DFT results

ωB97M-V/C-PCM//B3LYP-D4 gives the Si(NHSiH3)2F-NHSiH3 + 2 HF reaction in water (Si–N cleavage, silicon nitride cluster model) (3 additional explicit water molecules, 1 M preassociated etchant, alternative associative pathway, not the lowest path found) (remark: this method missed its lab check; ωB97M-V's Si-N barriers are far below those from measured etch rates) an effective activation Gibbs energy at 25 °C (maximum rise above the lowest preceding minimum, reactants included) of 67.0 kJ/mol. r2SCAN-D4/SMD//B3LYP-D4 predicts that Si–N bond cleavage by aqueous HF2⁻ in the silicon nitride cluster model SiF3-NHSiF3 (3 additional explicit H₂O, etchant at 1 mol L⁻¹, associative reaction path) (remark: this method missed its lab check; ωB97M-V's Si-N barriers are far below those from measured etch rates) has an effective activation Gibbs energy at 25 °C (maximum rise above the lowest preceding minimum, reactants included) of 36.0 kJ/mol and a log10 of the pseudo-first-order Eyring rate constant per bond in s⁻¹ at 25 °C and 1 mol/L etchant of 6.5. LC-ωPBE-D3(BJ)/SMD//B3LYP-D4 predicts that the aqueous cleavage of the Si-Ge bond of SiH(OH)2-GeH3 (a cluster model of SiGe) by acid hydrolysis with H3O⁺ (3 further explicit waters, etchant at 1 mol/L, direct path with no adduct) (remark: this method missed its lab check; probably too high, as the hydronium must stay beside the bond; ωB97M-V's barriers for Ge and SiGe are far above those from measured etch rates) has an effective activation Gibbs energy at 25 °C (maximum rise above the lowest preceding minimum, reactants included) of 139.6 kJ/mol and a log10 of the pseudo-first-order Eyring rate constant per bond in s⁻¹ at 25 °C and 1 mol/L etchant of -11.7. LC-ωPBE-D3(BJ)/SMD//B3LYP-D4 predicts that acid hydrolysis of the Si–N bond in the silicon nitride cluster model Si(NH2)3-NH2 by H3O⁺ in aqueous solution (2 additional explicit H₂O, etchant at 1 mol L⁻¹, associative reaction path) (remark: this method missed its lab check; ωB97M-V's Si-N barriers are far below those from measured etch rates) has an effective activation Gibbs energy at 25 °C (maximum rise above the lowest preceding minimum, reactants included) of 39.0 kJ/mol and a log10 of the pseudo-first-order Eyring rate constant per bond in s⁻¹ at 25 °C and 1 mol/L etchant of 6.0. PBE0-D3(BJ)/SMD//B3LYP-D4 gives aqueous-phase rupture of the Ge–N linkage in GeF3-NH2, a molecular model of surface-oxidised germanium nitride, by HF together with H3O⁺ (microsolvated by 3 additional H2O, c(preassociated etchant) = 1 mol/L, associative path) (remark: this method missed its lab check) an effective activation Gibbs energy at 25 °C (maximum rise above the lowest preceding minimum, reactants included) of 98.4 kJ/mol and a log10 of the Eyring rate constant per bond (s⁻¹) at 25 °C and 1 M preassociated etchant of -4.4. ωB97M-V/SMD//B3LYP-D4 gives the aqueous cleavage of the Si-H bond of SiH-H on an edge of a ten-atom cage cut from silicon and capped with H, as on a (100) face (a cluster model of silicon) by water (helped by H3PO4) (extra explicit H2O: 3, etchant: 1 mol/L, pathway: direct, no adduct) (remark: this method missed its lab check) an effective activation Gibbs energy at 25 °C (maximum rise above the lowest preceding minimum, reactants included) of 141.2 kJ/mol, a log10 of the pseudo-first-order Eyring rate constant per bond in s⁻¹ at 25 °C and 1 mol/L etchant of -12.0 and a log_10 of the second-order transition-state theory rate constant per bond in M⁻¹ s⁻¹ (25 °C, dilute limit) of -12.0. PBE0-D3(BJ)/SMD//B3LYP-D4 predicts that the aqueous cleavage of the Si-N bond of SiH-NH at a corner of the cage Si4(NH)6, whose other corners bear H (a cluster model of silicon nitride) by water (helped by H3PO4) (3 further explicit waters, etchant at 1 mol/L, associative path) (remark: this method missed its lab check; rough, as its top isn't a saddle; ωB97M-V's Si-N barriers are far below those from measured etch rates) has an effective activation Gibbs energy at 25 °C (maximum rise above the lowest preceding minimum, reactants included) of 15.5 kJ/mol and a log10 of the pseudo-first-order Eyring rate constant per bond in s⁻¹ at 25 °C and 1 mol/L etchant of 10.1. r2SCAN-D4/SMD//B3LYP-D4 gives Si–N bond cleavage by aqueous H2F3⁻ in the silicon nitride cluster model Si(NHSiH3)(NH2)2-NHSiH3 (3 additional explicit H₂O, etchant at 1 mol L⁻¹, associative reaction path) (remark: this method missed its lab check; probably overstates the barrier, as another protonated group would leave first; ωB97M-V's Si-N barriers are far below those from measured etch rates) an effective activation Gibbs energy at 25 °C (maximum rise above the lowest preceding minimum, reactants included) of 44.2 kJ/mol and a log10 of the pseudo-first-order Eyring rate constant per bond in s⁻¹ at 25 °C and 1 mol/L etchant of 5.0.